DFT results

Compound; Symmetry; Functional; Result
rhombohedral AlScCl₆; R3; PET-OMat-S+D3(BJ) (machine-learned potential); bulk modulus 19 GPa
monoclinic Cd₂Pb₂SnS₅; Cm; HSE06; volume 25.3 Å³/atom